With GGA-PBEsol, we obtain for chalcopyrite ZnSiSb2 an elastic constant C13 of 42.22 GPa, an elastic constant C33 of 85.16 GPa, an elastic constant C44 of 41.52 GPa, a Poisson's ratio (Hill average) of 0.262, a longitudinal speed of sound in a polycrystal of 4.385 km/s and a transverse speed of sound in a polycrystal of 2.492 km/s.
With GGA-PBEsol, we obtain for tetragonal NaHgBiS4 (I-4) an elastic constant C13 of 11.52 GPa, an elastic constant C33 of 14.04 GPa, an elastic constant C44 of 2.11 GPa, a Poisson's ratio (Hill average) of 0.432 and a longitudinal speed of sound in a polycrystal of 1.844 km/s.
Calculations on rhombohedral AsSeBr (R3m) with rev-vdW-DF2 yield an elastic constant C13 of 11.01 GPa, an elastic constant C33 of 33.38 GPa, an elastic constant C44 of 6.89 GPa and a Poisson's ratio (Hill average) of 0.283.
Calculations on PbB2SnO6 (R-3) with HSE06 hybrid DFT yield an elastic constant C13 of 84.31 GPa, an elastic constant C33 of 122.1 GPa, an elastic constant C44 of 39.14 GPa, a Poisson's ratio (Hill average) of 0.314, a longitudinal speed of sound in a polycrystal of 5.552 km/s and a transverse speed of sound in a polycrystal of 2.890 km/s.
Calculations on tetragonal Ag2GaBS4 (I-4) with GGA-PBEsol yield an elastic constant C13 of 73.06 GPa, an elastic constant C33 of 101.3 GPa, an elastic constant C44 of 21.76 GPa, a Poisson's ratio (Hill average) of 0.376, a longitudinal speed of sound in a polycrystal of 4.919 km/s and a transverse speed of sound in a polycrystal of 2.193 km/s.
With GGA-PBEsol, we obtain for YAuO2 (R-3m) an elastic constant C13 of 100.5 GPa, an elastic constant C33 of 290.8 GPa, an elastic constant C44 of 8.88 GPa and a Poisson's ratio (Hill average) of 0.394.
With GGA-PBEsol, we obtain for tetragonal NaAgTe (P4/nmm) an elastic constant C13 of 24.38 GPa, an elastic constant C33 of 49.57 GPa, an elastic constant C44 of 11.04 GPa, a Poisson's ratio (Hill average) of 0.327, a longitudinal speed of sound in a polycrystal of 2.953 km/s and a transverse speed of sound in a polycrystal of 1.496 km/s.
With GGA-PBEsol, we obtain for rhombohedral YCd2NbO6 (R3) an elastic constant C13 of 111.3 GPa, an elastic constant C33 of 184.5 GPa, an elastic constant C44 of 58.84 GPa, a Poisson's ratio (Hill average) of 0.335, a longitudinal speed of sound in a polycrystal of 6.033 km/s and a transverse speed of sound in a polycrystal of 3.006 km/s.